Calculated properties

We ran HISS on an isolated sheet of stannous sulfide (space group Cmc21) (layer count 2) and found that its valence band maximum below the vacuum level is 5.3 eV. Measurements on SnS (Pnma) find an ionisation energy of 4.71 eV (single crystal, 300 K, XPS).
We ran HSE06 hybrid DFT on a (110)-cut slab of Ta3In (~7 Å thick) and found that its mean density of states in a window of roughly ±0.2 eV centred on EF is 0.620 states/eV per atom.
When a CdHg2S3(100) slab (space group I-4m2) (t_film = 4.1 Å) is calculated with DFT (PBEsol), the computed band-gap energy is 1.4 eV.
We ran MACE-MPA-0 (machine-learned potential) on TiTa2Mn3 (space group P4/mmm) and found that its V/N is 14 Å^3/atom.